Crystal & Space group & Case & Functional & Remark & Formation energy [eV/atom] \\
\hline
LaCoIr & Imma & - & HSE06 & - & -0.18 \\
Rh$_{3}$Sn$_{4}$ & R-3m & - & r2SCAN & - & -0.40 \\
Sc5Bi2Sb2Te & C2/m & - & MACE-MPA-0 (machine-learned potential) & - & -0.89 \\
Ni$_{8}$Au & I4/mmm & - & r2SCAN & - & 0.06 \\
Y$_{9}$ZnGa$_{2}$ & Cmmm & - & PBEsol & - & -0.26 \\
In5AlP2As4 & P3m1 & - & MACE-MPA-0 (machine-learned potential) & - & -0.27 \\
MgNi$_{3}$ & P-4m2 & - & SCAN & doubtful: it includes the strain energy of another functional's geometry & -0.09 \\
V$_{4}$CoNi$_{4}$ & I4/mmm & - & PBEsol & - & -0.14 \\
SmZn2Al2 & I4/mmm & - & SevenNet-l3i5 (machine-learned potential) & not the ground state & -0.45 \\
ScAgTe$_{2}$ & R3m & - & r2SCAN & - & -0.94 \\
MoCo$_{5}$ & P-62m & - & vdW-DF2 & doubtful: it includes the strain energy of another functional's geometry & 0.06 \\
VWCo$_{2}$Ge$_{2}$ & Pmn2$_{1}$ & - & BLYP & doubtful: it includes the strain energy of another functional's geometry & 0.04 \\
Zr$_{2}$Ru$_{3}$NiSi$_{2}$Ge & Amm2 & - & WC & doubtful: it includes the strain energy of another functional's geometry & -0.64 \\
Pb4Sn4Se5STe2 & Fmm2 & - & BEEF-vdW & - & -0.48 \\
La$_{2}$Cu$_{2}$GeSn & P-6m2 & - & HSE06 & doubtful: it includes the strain energy of another functional's geometry & -0.74 \\
HfTaSe$_{2}$Te$_{2}$ & Cm & freestanding sheet, 1-layer-thick film & HSE06+D3(BJ) & doubtful: it includes the strain energy of another functional's geometry & -0.70 \\
ordered Mg$_{0.25}$Zn$_{0.75}$O & P2$_{1}$/m & - & LDA & doubtful: it includes the strain energy of another functional's geometry & -1.99 \\
Nb$_{2}$CP MAX phase & - & - & PBEsol & - & -0.90 \\
Hf$_{5}$CN$_{4}$ & C2/m & - & MACE-MPA-0 (machine-learned potential) & - & -1.70 \\
Pt$_{4}$MgGa$_{5}$ & Cm & - & PET-OMat-S (machine-learned potential) & - & -0.64 \\
Ti$_{6}$CSb$_{2}$ & Fm-3m & - & PBEsol & - & -0.56 \\
Co$_{4}$AgSe$_{8}$ & F-43m & - & r2SCAN+rVV10 & doubtful: it includes the strain energy of another functional's geometry & -0.28 \\
Ti$_{2}$Pt & I4/mmm & - & PET-MAD-S 1.6 (machine-learned potential) & - & -0.76 \\
ordered BiI$_{2.5}$Br$_{0.5}$ & P1 & - & HSE06+D3(BJ) & - & -0.86 \\